Compound & Symmetry & System & Theory & Result \\
\hline
monoclinic Fe$_{2}$CoNi & Cm & neutral $\mathrm{V_{Fe}}$ (next to 9 Fe and 3 Ni), 36-site supercell & r2SCAN+rVV10 & density of states within about 0.4 eV of the Fermi level 0.893 states/eV per atom; spin polarisation near the Fermi level -68.07 %; net spin moment of the cell 70.61 μB; largest spin moment on one atom 2.928 μB \\
tetragonal NiAl$_{2}$ & I4/mmm & (100) slab, 4.0 Å thick film & mBEEF & density of states within about 0.2 eV of the Fermi level 0.594 states/eV per atom \\